Calculated properties

Crystal	System	Theory	Remark	Result
H–Si(100)(2×1) with one Si–H bond per dimer atom	surface Si atom (bonded to 3 Si, and to C of the adsorbate; 0.1 Å below the adsorbate-free surface's top heavy atom) beside reacted CF2 (turned into CHF2 (with H from the slab, on Si)), adsorbed at an areal density of 0.85/nm²	r²SCAN ΔSCF on r²SCAN+rVV10 geometries	other products may be lower	BE(Si 2p3/2) relative to E_vac of the surface prior to adsorption (single-line experimental calibration) 104.20 eV; Si 2p3/2 CLS relative to the substrate component 0.35 eV; initial-state contribution to the Si 2p3/2 core-level shift relative to the substrate peak 0.10 eV; ΔBE_final(Si 2p3/2) vs. substrate peak 0.25 eV
α-cristobalite SiO2(101) with 4.9 Si-CH3 per nm²	surface Si atom (bonded to 3 O, and to C of the adsorbate; 2.2 Å below the adsorbate-free surface's top heavy atom) beside reacted hexafluorobutadiene (turned into C5H3F6 (with CH3 from the slab, on Si)), coverage 0.61 per nm²	PBEsol ΔSCF on r²SCAN+rVV10 geometries	its lab check passed, but had no case like this; other products may be lower	BE(Si 2p3/2) relative to E_vac of the surface prior to adsorption (single-line experimental calibration) 107.19 eV; Si 2p3/2 CLS relative to the substrate component -0.03 eV
clean (010)-oriented NiSi surface (Pnma convention, b shorter than a and c)	surface Si atom (bonded to 4 Ni and Si, and to Si of the adsorbate; 0.1 Å above the adsorbate-free surface's top heavy atom) beside reacted SiH4 (split into SiH3 (on Ni and Si) and H (on Si)), adsorbed at an areal density of 0.89/nm²	RPBE ΔSCF on r²SCAN+rVV10 geometries	its lab check passed, but had no case like this; the thin slab distorts; the surface is metastable, as it has a lower form; other products may be lower	binding energy E_b of the silicon 2p3/2 level with respect to the Fermi energy after calibration to one experimental line 99.33 eV; Si 2p3/2 CLS relative to the substrate component -0.34 eV